DFT results

Within GGA-PBEsol, a (110)-oriented surface of CoPtNi3Al3 [P4mm, no. 99] (6.0 Å thick) is found to have a density of states within about 0.2 eV of the Fermi energy of 0.805 states/eV per atom.